Relaxed structures from a DFT study of Ta on Si's site at the perfect screw dislocation in SiC (F-43m)

They can include metastable forms and reference structures, such as a clean host or a free molecule. Learned potentials proposed many of the starting structures, and made any amorphous part.

The defect in the dipole's cell (C288Si287Ta, charge +1), relaxed in r2SCAN:
576
Lattice="16.3671 -15.1168 1.5399 15.8743 15.1168 -1.5401 0 0 12.3218" pbc="T T T"
Si 23.146 7.88 -0.737
C 10.641 7.188 -0.565
C 21.357 7.277 -0.581
Si 10.643 5.304 -0.515
Si 12.422 7.828 -0.461
Si 19.549 10.427 -0.457
C 14.234 4.707 -0.377
C 19.576 4.758 -0.426
Si 16.007 5.357 -0.37
C 16 7.244 -0.406
Si 17.776 7.892 -0.433
C 12.42 9.714 -0.435
C 17.77 9.78 -0.396
Si 14.194 10.363 -0.366
Si 14.26 2.821 -0.267
C 14.175 12.249 -0.259
Si 15.939 12.908 -0.226
C 10.923 -0.392 0.05
Si 31.349 0.304 0.01
Si 23.061 0.384 0.001
C 15.884 14.795 -0.035
Si 4.425 0.37 0.065
C 19.763 -2.819 0.316
Si 10.877 -2.279 0.297
C 4.376 2.249 0.295
Si 27.722 2.806 0.298
Si 21.532 -2.175 0.377
C 25.915 2.146 0.425
C 9.127 -2.989 0.524
Si 6.149 2.869 0.503
Si 9.094 -4.815 0.602
C 6.144 4.755 0.583
C 23.4 -5.345 0.67
Si 24.038 5.381 0.738
C 7.283 -5.359 0.844
Si 7.939 5.339 0.817
C 7.943 7.229 0.773
C 24.055 7.253 0.756
Si 25.185 -4.746 0.91
C 22.246 4.788 0.945
Si 9.737 7.827 0.929
C 25.164 -2.814 0.984
Si 20.458 7.912 0.997
C 20.459 9.8 1.039
Si 5.422 -2.134 1.144
C 8.271 -0.461 1.121
C 9.806 2.144 1.076
Si 22.193 2.928 1.058
C 11.552 4.683 1.07
Si 13.33 5.325 1.137
Si 18.678 5.385 1.124
C 13.322 7.212 1.097
C 18.677 7.271 1.091
Si 15.099 7.86 1.134
Si 11.517 10.343 1.087
C 3.65 -2.798 1.201
Si 26.954 -2.254 1.2
C 20.455 2.247 1.244
Si 11.575 2.795 1.181
C 16.906 4.736 1.181
C 15.091 9.746 1.167
Si 16.865 10.397 1.17
C 15.161 2.192 1.312
Si 16.922 2.849 1.292
C 16.839 12.283 1.279
C 26.845 -0.359 1.428
C 18.74 -0.298 1.544
Si 1.757 0.339 1.544
Si 9.948 0.267 1.463
Si 15.221 0.306 1.516
Si 28.661 0.283 1.527
Si 20.468 0.351 1.467
C 13.471 -0.351 1.56
C 5.32 -0.255 1.574
C 15.417 -12.924 1.74
Si 13.518 -2.236 1.749
Si 17.184 -12.267 1.766
C 17.079 -2.836 1.771
Si 18.842 -2.182 1.789
C 28.603 2.166 1.791
Si 3.479 2.876 1.838
C 17.158 -10.38 1.875
Si 13.59 -9.786 1.914
Si 18.934 -9.734 1.939
Si 15.351 -7.255 1.918
C 15.336 -5.37 1.883
Si 17.11 -4.722 1.883
C 11.754 -2.888 1.853
C 11.802 -10.431 1.98
C 13.57 -7.902 1.953
C 18.927 -7.847 1.967
C 20.705 -5.319 2.019
Si 11.765 -4.77 1.958
Si 8.181 -2.247 2.01
Si 9.983 -7.278 2.125
Si 20.71 -7.209 2.066
C 9.985 -5.404 2.122
Si 22.496 -4.7 2.149
C 22.503 -2.795 2.055
Si 7 0.446 2.105
C 7.055 2.309 2.095
Si 24.942 2.84 2.129
C 24.973 4.714 2.179
Si 23.147 7.895 2.348
Si 6.375 -4.69 2.449
C 8.859 4.697 2.431
C 26.105 -5.407 2.466
C 6.385 -2.791 2.54
Si 23.104 0.444 2.507
C 23.157 2.312 2.52
Si 8.86 2.805 2.495
Si 21.349 5.404 2.526
C 10.637 7.206 2.515
C 21.358 7.284 2.506
Si 24.298 -2.253 2.578
Si 10.645 5.315 2.565
Si 12.42 7.835 2.617
Si 17.775 7.89 2.648
C 12.412 9.723 2.641
Si 19.547 10.422 2.624
C 27.874 -2.883 2.725
C 14.231 4.702 2.704
C 19.575 4.763 2.659
Si 16.005 5.354 2.712
C 15.998 7.241 2.675
C 17.769 9.776 2.684
Si 14.189 10.368 2.713
Si 2.73 -2.175 2.805
Si 29.642 -2.236 2.833
C 12.48 2.159 2.785
Si 14.253 2.814 2.816
Si 19.573 2.878 2.776
C 14.166 12.256 2.819
C 17.818 2.224 2.857
Si 15.934 12.911 2.854
C 21.43 -0.258 3.028
C 29.595 -0.348 3.017
Si 12.533 0.279 3.049
C 15.872 14.797 3.046
C 10.731 -0.376 3.135
C 2.634 -0.293 3.052
C 16.122 -0.323 3.084
Si 17.865 0.337 3.052
Si 26.063 0.271 3.111
Si 31.352 0.307 3.069
Si 4.369 0.36 3.138
C 18.08 -12.892 3.284
Si 14.512 -12.298 3.311
C 14.418 -2.866 3.305
Si 16.179 -2.208 3.276
C 14.482 -10.411 3.428
Si 16.261 -9.76 3.425
C 18.016 -5.338 3.45
Si 14.44 -4.75 3.415
C 19.768 -2.801 3.394
Si 10.834 -2.25 3.378
C 4.375 2.251 3.375
Si 27.7 2.801 3.399
C 19.83 -10.358 3.487
C 16.247 -7.874 3.459
Si 12.673 -7.281 3.512
Si 18.027 -7.227 3.49
C 12.666 -5.4 3.483
Si 19.796 -4.694 3.514
Si 21.538 -2.142 3.453
C 24.39 -0.46 3.467
C 25.923 2.15 3.5
Si 10.896 -9.798 3.572
Si 21.61 -9.727 3.628
C 10.889 -7.922 3.616
C 21.608 -7.845 3.638
C 9.045 -2.818 3.601
Si 6.139 2.924 3.593
Si 9.064 -4.738 3.682
C 6.14 4.784 3.67
Si 23.4 -7.249 3.798
C 23.405 -5.363 3.75
Si 24.05 5.356 3.794
C 24.059 7.238 3.826
C 7.276 -5.336 3.93
Si 7.942 5.345 3.9
C 7.944 7.232 3.856
Si 25.215 -4.821 3.987
C 22.259 4.761 4.026
Si 9.737 7.827 4.028
C 25.248 -2.991 4.061
Si 22.254 2.878 4.117
C 11.546 4.674 4.15
Si 20.454 7.911 4.08
C 20.451 9.794 4.123
Si 5.423 -2.156 4.223
C 9.786 2.117 4.179
Si 13.327 5.322 4.217
Si 18.677 5.385 4.205
C 13.32 7.211 4.174
C 18.675 7.27 4.174
Si 15.098 7.86 4.213
C 15.09 9.748 4.244
Si 11.518 10.334 4.178
Si 16.866 10.399 4.249
C 3.65 -2.809 4.28
Si 26.999 -2.284 4.281
C 20.49 2.25 4.312
Si 11.565 2.781 4.268
C 16.905 4.736 4.263
C 15.161 2.193 4.392
Si 16.923 2.85 4.373
C 16.841 12.287 4.357
C 27.048 -0.391 4.516
Si 20.536 0.368 4.537
C 13.47 -0.355 4.609
C 5.261 -0.29 4.631
C 18.778 -0.287 4.62
Si 1.755 0.339 4.633
Si 15.218 0.305 4.579
Si 28.745 0.277 4.61
Si 6.981 0.418 4.621
Si 9.901 0.242 4.721
C 15.415 -12.923 4.814
Si 17.184 -12.267 4.843
Si 13.513 -2.239 4.818
C 11.75 -2.895 4.91
C 17.085 -2.831 4.854
Si 18.851 -2.172 4.87
C 28.627 2.162 4.867
Si 3.48 2.876 4.92
C 17.158 -10.381 4.955
Si 13.583 -9.787 4.995
Si 18.934 -9.735 5.019
C 13.569 -7.902 5.036
C 18.925 -7.849 5.047
Si 15.35 -7.254 5
C 15.337 -5.369 4.966
Si 11.762 -4.776 5.027
Si 17.113 -4.719 4.965
C 11.8 -10.431 5.062
Si 20.708 -7.216 5.144
C 20.7 -5.328 5.096
C 22.488 -2.822 5.113
C 24.387 -0.47 5.144
Si 9.982 -7.284 5.187
C 9.982 -5.407 5.172
Si 22.487 -4.713 5.22
C 7.044 2.24 5.154
Si 24.959 2.804 5.169
Si 8.174 -2.299 5.269
C 24.971 4.695 5.251
Si 23.15 7.876 5.423
Si 6.364 -4.703 5.54
Si 24.295 -2.305 5.481
C 8.85 4.69 5.51
C 26.104 -5.409 5.578
C 6.366 -2.818 5.645
C 8.264 -0.47 5.608
C 23.167 2.247 5.619
Si 8.84 2.797 5.574
Si 10.642 5.304 5.646
Si 21.355 5.4 5.591
C 10.641 7.188 5.596
C 21.358 7.277 5.582
C 19.58 4.761 5.737
Si 12.422 7.828 5.699
Si 17.775 7.894 5.728
C 12.42 9.713 5.723
Si 19.548 10.428 5.705
C 27.876 -2.901 5.825
Si 19.594 2.877 5.847
C 14.234 4.708 5.784
Si 16.006 5.358 5.792
C 15.998 7.245 5.756
C 17.768 9.781 5.766
Si 14.193 10.363 5.794
Si 2.735 -2.169 5.885
Si 29.641 -2.243 5.924
C 12.497 2.163 5.867
C 17.829 2.225 5.934
Si 14.259 2.822 5.895
C 14.175 12.25 5.9
Si 15.939 12.909 5.934
Si 26.032 0.229 6.005
C 29.602 -0.356 6.126
C 2.663 -0.285 6.136
C 21.381 -0.29 6.128
Si 12.616 0.279 6.126
Si 17.867 0.338 6.121
Si 23.099 0.418 6.133
C 15.885 14.795 6.124
C 10.922 -0.393 6.211
C 16.112 -0.32 6.161
Si 31.353 0.305 6.165
Si 4.425 0.37 6.226
C 18.081 -12.891 6.363
Si 14.52 -12.295 6.39
C 14.41 -2.861 6.385
Si 16.175 -2.206 6.355
C 14.485 -10.41 6.507
Si 16.262 -9.76 6.504
C 16.248 -7.874 6.539
C 18.016 -5.341 6.531
Si 14.435 -4.748 6.495
C 19.77 -2.81 6.476
Si 10.877 -2.28 6.458
Si 21.543 -2.161 6.532
C 25.924 2.11 6.537
C 4.377 2.249 6.455
Si 27.708 2.781 6.462
C 19.831 -10.356 6.568
Si 10.89 -9.801 6.648
Si 12.668 -7.279 6.592
Si 18.027 -7.228 6.57
C 12.658 -5.394 6.564
Si 19.795 -4.699 6.593
Si 21.609 -9.719 6.718
C 10.881 -7.913 6.697
C 21.609 -7.837 6.723
C 9.127 -2.99 6.686
Si 6.149 2.869 6.663
C 6.144 4.755 6.744
C 23.401 -5.347 6.83
Si 9.094 -4.816 6.764
Si 23.403 -7.241 6.881
Si 24.063 5.348 6.865
C 7.943 7.228 6.934
C 24.066 7.232 6.908
C 7.283 -5.36 7.008
Si 7.938 5.338 6.978
Si 25.186 -4.75 7.07
C 25.169 -2.824 7.146
C 22.263 4.785 7.101
Si 9.737 7.825 7.091
C 9.805 2.144 7.237
Si 22.266 2.929 7.186
C 11.551 4.683 7.231
Si 20.459 7.911 7.156
C 20.459 9.8 7.2
Si 11.52 10.334 7.249
Si 5.422 -2.134 7.306
C 8.271 -0.461 7.282
Si 11.574 2.795 7.342
C 16.907 4.737 7.342
Si 13.329 5.326 7.298
Si 18.679 5.386 7.281
C 13.321 7.213 7.258
C 18.677 7.272 7.252
Si 15.098 7.86 7.295
C 15.089 9.747 7.328
Si 16.864 10.398 7.331
C 3.649 -2.798 7.363
Si 26.965 -2.272 7.354
C 20.504 2.25 7.396
Si 16.925 2.85 7.45
C 16.837 12.284 7.441
C 15.162 2.194 7.472
C 26.876 -0.403 7.575
Si 9.947 0.266 7.624
Si 20.487 0.357 7.623
C 13.472 -0.351 7.721
C 5.319 -0.255 7.736
C 18.753 -0.292 7.704
Si 1.757 0.339 7.704
Si 15.223 0.307 7.676
Si 28.678 0.272 7.68
C 15.426 -12.923 7.891
Si 17.189 -12.266 7.922
C 17.083 -2.834 7.932
Si 13.518 -2.236 7.91
Si 18.848 -2.178 7.949
C 28.643 2.158 7.931
C 17.159 -10.379 8.035
C 15.336 -5.37 8.044
Si 17.112 -4.72 8.044
C 11.754 -2.889 8.014
Si 3.48 2.876 7.998
C 11.797 -10.444 8.137
Si 13.583 -9.793 8.072
Si 18.935 -9.733 8.099
C 13.568 -7.906 8.114
C 18.927 -7.845 8.127
Si 15.349 -7.256 8.079
Si 11.765 -4.772 8.119
Si 20.71 -7.208 8.226
C 20.706 -5.317 8.179
C 22.507 -2.794 8.215
Si 8.18 -2.247 8.171
Si 25.019 2.781 8.199
Si 9.986 -7.284 8.283
C 9.986 -5.408 8.284
Si 22.498 -4.699 8.309
Si 6.999 0.446 8.267
C 7.054 2.309 8.257
C 24.99 4.68 8.33
Si 23.152 7.886 8.496
C 26.105 -5.41 8.629
Si 6.375 -4.691 8.609
Si 23.12 0.434 8.647
C 8.858 4.697 8.592
C 6.385 -2.792 8.702
Si 24.303 -2.262 8.734
C 23.208 2.302 8.703
Si 8.86 2.805 8.657
Si 10.644 5.314 8.726
Si 21.354 5.4 8.674
C 10.636 7.205 8.678
C 21.361 7.279 8.664
C 19.58 4.761 8.815
C 15.998 7.241 8.836
Si 12.42 7.834 8.78
Si 17.775 7.89 8.808
C 12.412 9.721 8.806
C 17.768 9.776 8.845
Si 19.547 10.422 8.784
C 27.879 -2.898 8.887
C 12.48 2.16 8.945
Si 19.582 2.878 8.919
C 14.23 4.702 8.865
Si 16.004 5.355 8.871
Si 14.189 10.366 8.876
Si 2.729 -2.175 8.967
Si 29.644 -2.242 8.995
C 17.824 2.225 9.01
Si 14.252 2.814 8.975
C 14.165 12.255 8.984
Si 15.933 12.91 9.017
C 29.601 -0.354 9.179
C 2.632 -0.292 9.214
C 16.125 -0.322 9.243
C 21.443 -0.256 9.189
Si 26.107 0.206 9.218
Si 12.533 0.279 9.209
Si 17.868 0.338 9.209
Si 31.355 0.306 9.231
C 15.87 14.797 9.211
C 10.73 -0.376 9.296
Si 4.367 0.361 9.299
C 18.082 -12.891 9.444
Si 16.181 -2.208 9.436
Si 14.53 -12.3 9.461
C 14.419 -2.866 9.466
Si 10.834 -2.251 9.538
C 26.045 2.055 9.529
C 4.374 2.251 9.537
Si 27.761 2.782 9.524
C 14.485 -10.412 9.586
C 19.83 -10.357 9.647
Si 16.263 -9.76 9.584
C 16.248 -7.873 9.619
C 12.666 -5.401 9.644
C 18.017 -5.337 9.611
Si 14.44 -4.751 9.576
C 19.771 -2.799 9.555
Si 21.542 -2.141 9.612
C 24.407 -0.464 9.611
Si 10.904 -9.807 9.725
Si 12.674 -7.283 9.672
Si 18.028 -7.226 9.65
Si 19.797 -4.693 9.674
Si 21.61 -9.727 9.789
C 10.892 -7.928 9.777
C 21.608 -7.845 9.799
Si 9.065 -4.74 9.84
C 9.045 -2.819 9.761
Si 6.138 2.924 9.754
C 6.14 4.784 9.831
C 23.404 -5.364 9.911
Si 24.05 5.362 9.932
Si 23.4 -7.25 9.959
C 7.944 7.232 10.018
C 24.063 7.238 9.98
C 7.279 -5.343 10.087
Si 25.215 -4.824 10.149
Si 7.942 5.345 10.061
C 25.248 -2.993 10.225
C 22.26 4.758 10.187
Si 9.737 7.827 10.19
Si 20.454 7.909 10.237
C 9.786 2.117 10.34
Si 22.216 2.876 10.263
C 11.546 4.674 10.311
C 13.32 7.21 10.337
C 18.675 7.268 10.332
C 20.452 9.792 10.282
Si 11.518 10.333 10.344
C 3.649 -2.809 10.441
Si 27.005 -2.303 10.443
Si 5.423 -2.156 10.384
Si 11.565 2.78 10.429
C 16.905 4.735 10.421
Si 13.327 5.321 10.378
Si 18.677 5.384 10.362
Si 15.098 7.859 10.375
C 15.09 9.747 10.407
Si 16.866 10.398 10.41
C 15.161 2.192 10.549
C 20.47 2.243 10.468
Si 16.922 2.849 10.528
C 16.841 12.286 10.519
C 27.055 -0.416 10.673
Si 15.218 0.305 10.737
Si 20.533 0.357 10.695
C 13.47 -0.355 10.768
C 5.26 -0.29 10.792
C 18.775 -0.289 10.779
Si 1.754 0.339 10.796
Si 28.75 0.267 10.772
Si 6.981 0.418 10.782
Si 9.901 0.242 10.882
C 15.421 -12.924 10.974
Si 17.187 -12.267 11.004
C 17.085 -2.832 11.015
Si 13.514 -2.239 10.978
Si 18.85 -2.175 11.031
C 28.634 2.158 11.031
C 17.159 -10.381 11.115
C 15.338 -5.369 11.126
Si 17.113 -4.719 11.126
C 11.75 -2.894 11.071
Si 3.478 2.876 11.082
C 11.806 -10.441 11.222
Si 13.59 -9.788 11.154
Si 18.935 -9.735 11.179
C 13.572 -7.903 11.196
C 18.926 -7.849 11.207
Si 15.352 -7.254 11.16
Si 11.764 -4.774 11.186
Ta 24.89 2.763 11.189
Si 9.988 -7.281 11.342
Si 20.708 -7.216 11.304
C 9.982 -5.407 11.332
C 20.7 -5.328 11.257
C 22.487 -2.82 11.276
C 24.373 -0.452 11.29
C 7.044 2.24 11.315
Si 22.488 -4.714 11.382
Si 8.174 -2.299 11.428
C 24.977 4.782 11.452
Si 24.293 -2.304 11.639
C 26.103 -5.409 11.741
Si 6.365 -4.705 11.697
Si 8.84 2.797 11.735
C 8.85 4.69 11.671
C 6.366 -2.82 11.803
C 8.264 -0.47 11.768
C 23.02 2.208 11.846
Si 21.347 5.402 11.756
C 27.873 -2.9 11.996
Si 2.735 -2.169 12.046
C 12.498 2.163 12.027
Si 19.574 2.875 12.009
Si 29.639 -2.244 12.09
Si 26.03 0.199 12.137
C 17.817 2.223 12.091
C 29.595 -0.356 12.296
C 2.663 -0.286 12.298
C 16.109 -0.321 12.32
C 21.356 -0.313 12.295
Si 12.616 0.279 12.287
Si 17.862 0.336 12.28
C 18.078 -12.891 12.527
C 14.409 -2.86 12.546
Si 16.174 -2.207 12.515
Si 14.527 -12.297 12.553
C 14.488 -10.411 12.669
C 19.83 -10.356 12.729
Si 16.264 -9.76 12.665
C 16.248 -7.875 12.7
Si 18.027 -7.229 12.731
C 12.66 -5.389 12.725
C 18.014 -5.344 12.692
Si 14.437 -4.745 12.656
Si 10.92 -9.777 12.81
Si 12.676 -7.271 12.752
Si 19.792 -4.704 12.755
Si 21.609 -9.719 12.879
C 10.89 -7.899 12.856
C 21.609 -7.837 12.884
Si 23.403 -7.24 13.042
